Calculated properties

DFT (r2SCAN) run on Ho₂CuGe₄O₁₂ (P-1) finished: rms displacement along one axis at 0 K (Ho) = 0.031 Å, rms displacement along one axis at 0 K (Cu) = 0.042 Å, rms displacement along one axis at 0 K (Ge) = 0.036 Å, rms displacement along one axis at 0 K (O) = 0.059 Å